Calculated properties

Formula; Space group; Case; Functional; Remark; Defect formation energy [eV]
Pb2Cd2S3Te; Pm; neutral Cd vacancy (next to 3 S and 1 Te), 32-atom cell, from the pure elements; HSE06; doubtful: it includes the strain energy of another functional's geometry; 3.10
Hf2Ta2C3N; Pmmm; neutral Hf vacancy (next to 4 C and 2 N), 32-atom cell, from the pure elements; PBEsol; -; 5.82
K4HClBr2; P2/m; neutral Cu in an interstitial position (Cu_i), 32-atom supercell, referenced to the pure elements; MS0; doubtful: it includes the strain energy of another functional's geometry; 2.32
BiSeBr; -; neutral Se vacancy in a sheet, 36-atom cell, from the pure elements; MACE-MPA-0 (machine-learned potential); -; 2.22
CrRh7; Fm-3m; neutral Rh vacancy (V_Rh) (next to 2 Cr and 10 Rh), Rh-rich limit, 32-atom supercell; SevenNet-l3i5 (machine-learned potential); -; 1.08
Ca2RhPt3; R-3m; neutral Ca vacancy (V_Ca), 24-atom supercell, referenced to the pure elements; PBEsol; -; 3.04
V3Mo5N8; P-3m1; neutral Mo vacancy (Vac_Mo) (site 3 of 3), 32-atom supercell, referenced to the pure elements; r2SCAN+SOC; -; 1.36
ScIn2Al2N5; Cm; neutral Sc antisite on the Al site (Sc_Al) (site 2 of 2), 30-atom supercell, referenced to the pure elements; HSE06; doubtful: it includes the strain energy of another functional's geometry; -1.86
LaNi2Si2; P4/nmm; neutral La vacancy, 30-atom cell, from the pure elements; LDA; doubtful: it includes the strain energy of another functional's geometry; 5.06
PdAuAgIn; P4_2/mmc; neutral Au antisite on the In site (Au_In), 32-atom supercell, referenced to the pure elements; PET-OMAD-S (machine-learned potential); -; 0.54
NiNbO4; I41md; neutral Nb vacancy, 36-atom cell, from the pure elements; PBEsol; doubtful; 13.68
Zr2TiMo3N6; P312; neutral Mo vacancy (V_Mo) (site 2 of 3), 36-atom supercell, referenced to the pure elements; r2SCAN; -; 2.61
Ag3In5Sn; Cm; neutral Ag antisite on the In site (Ag_In) (site 3 of 5), 27-atom supercell, referenced to the pure elements; PBEsol; -; 0.08
InClBr2; C2; neutral Br antisite on the Cl site (Br_Cl), 32-atom supercell, referenced to the pure elements; SevenNet-0 (machine-learned potential); doubtful: it includes the strain energy of another functional's geometry; 0.37
ZrIn2Ga; P4/mmm; neutral Ga vacancy (V_Ga), 32-atom supercell, referenced to the pure elements; PBEsol; -; 0.89
ordered ZnSe0.125Te0.875; Cm; neutral Te vacancy (V_Te) (site 4 of 5), 32-atom supercell, referenced to the pure elements; PBEsol; -; 2.99
Y2Ir5P2; P4/mmm; neutral P vacancy, 36-atom cell, from the pure elements; PBEsol; -; 3.78
In7GaP6As2; Pm; neutral In-on-P antisite (site 4 of 6), 32-atom cell, from the pure elements; AM05; doubtful: it includes the strain energy of another functional's geometry; 2.15
Hg2Zn2S3Se; Cm; neutral Se antisite on the Hg site (Se_Hg) (next to 4 S), 32-atom supercell, referenced to the pure elements; vdW-DF3-opt2; doubtful: it includes the strain energy of another functional's geometry; 1.69
Co2ZnSn4; R-3m; neutral Zn antisite on the Sn site (Zn_Sn) (9-fold site), 28-atom supercell, referenced to the pure elements; HSE06; doubtful: it includes the strain energy of another functional's geometry; 0.66
La4RhPtTe2; P2/m; neutral Rh-on-Te antisite (site 1 of 2), 32-atom cell, from the pure elements; PBEsol; -; 3.02
Cd3Hg2S4Te; Imm2; neutral Li interstitial, 30-atom cell, from the pure elements; MS1; doubtful: it includes the strain energy of another functional's geometry; -0.51
Sr2IrRh4Sb3; P-4m2; neutral Rh vacancy (V_Rh) (site 1 of 3), 30-atom supercell, referenced to the pure elements; PET-MAD-S 1.6 (machine-learned potential); -; 0.84
InSeS; P2_1/c; neutral O in an interstitial position (O_i), 24-atom supercell, referenced to the pure elements; HSE06; doubtful: it includes the strain energy of another functional's geometry; -0.47
TiV2MoN4; P3m1; neutral Ti vacancy, 32-atom cell, from the pure elements; r2SCAN; -; 2.82
MgSb4Te7; P-3m1; neutral Mg vacancy (V_Mg), 48-atom supercell, referenced to the pure elements; PBEsol+D3(BJ); doubtful: it includes the strain energy of another functional's geometry; 2.47
In2GaP3; Cm; neutral In vacancy (V_In) (site 3 of 4), 36-atom supercell, referenced to the pure elements; MACE-MPA-0 (machine-learned potential); -; 2.49
ordered Ag2Se0.25Te0.75; P1; neutral Ag vacancy (V_Ag) (next to 3 Ag, 1 Se and 3 Te), 24-atom supercell, referenced to the pure elements; PET-MAD-S 1.6 (machine-learned potential); -; 0.23
Ta2Mn3Ge; P6_3/mmc; neutral Ta vacancy (V_Ta), 36-atom supercell, referenced to the pure elements; HSE06; doubtful: it includes the strain energy of another functional's geometry; 3.34
InSb3S2Te4; P1; neutral S antisite on the Te site (S_Te) (next to 1 S, 3 Sb and 2 Te), 30-atom supercell, referenced to the pure elements; rVV10; -; -0.37
Sn2SSeTe2; C2/m; neutral Se antisite on the Sn site (Se_Sn) (next to 2 S, 2 Se and 2 Te), 36-atom supercell, referenced to the pure elements; r2SCAN+SOC; doubtful: it includes the strain energy of another functional's geometry; 1.88
ZnP2O4H4; Pmma; neutral P interstitial, 44-atom cell, from the pure elements; optB86b-vdW; doubtful: it includes the strain energy of another functional's geometry; 1.53